First-principles data

Crystal & Case & Theory & Remark & Result \\
\hline
a-SiO$_2$ with a surface OH coverage of 4.1 per nm² & reaction [C4H12NSi]* + Mo(MeCp)(CO)2(NO) → [C4H12NSi]Mo(MeCp)(CO)(NO)* + CO (Mo(MeCp)(CO)2(NO) = dicarbonyl(methylcyclopentadienyl)(nitrosyl)molybdenum) at a full inhibitor layer of bis(dimethylamino)dimethylsilane (bound by SiMe2(NMe2)2 + H* → SiC4H12N* + C2H7N; 2.1 per nm²), less one molecule per cell,, 1.45 nm² cell & optB88-vdW//r2SCAN+rVV10 & not checked against measurements; an unconfirmed saddle; one patch of a glass that a learned potential made; the reference layer relaxed to a lower form; the slab has a lower form & transition-state energy (relative to the separated reactants) 1.25 eV; activation barrier (from the adsorbed state) 2.27 eV \\
bare W(110) & reaction [C4H9S]* + SiH3(NSi2H6) → NSi2H6* + [C4H9S]SiH3 at a full inhibitor layer of butanethiol (bound by BuSH → C4H9S* + ½ H2; 6.1 per nm²), less one molecule per cell,, 1.48 nm² cell & rev-vdW-DF2//r2SCAN+rVV10 & not checked against measurements; the reference layer relaxed to a lower form; the top may be a constrained point on the way into the layer & transition-state energy (relative to the separated reactants) 0.90 eV \\